DFT results

Compound, System, Functional, Remark, "Barrier to permeation (highest point of the easiest path through the glass, relative to the free gas) [eV]", "Barrier to diffusion (highest point of the easiest path through the glass, relative to the lowest site) [eV]"
"SiO2 (amorphous, ordinary density, from bond switching)", "one HCl molecule, bottleneck of one cell, d(center–nearest atom) = 2.49 Å in the unperturbed host, guest–host d_min = 2.55 Å for H···O", r2SCAN on r2SCAN+rVV10 geometries, "not checked against measurements; the glass is a bond-switching model; the gas only turns or shifts at the saddle; the top is approximate, as no saddle converged", 0.67, 0.87